Calculated properties

## Ni<sub>5</sub>Al<sub>3</sub> in Cmmm, No. 65, chemical (antisite) disorder, degree of long-range order η = 0.76, 1 for perfect order, 0 for a random alloy
DFT (PBEsol) results
remark: a cell changed shape, which a film might not allow
typical Al–Al nearest-neighbor distance: 2.65 Å
typical distance d(Al–Ni) to the closest Ni atom: 2.40 Å
typical Ni–Ni nearest-neighbor distance: 2.47 Å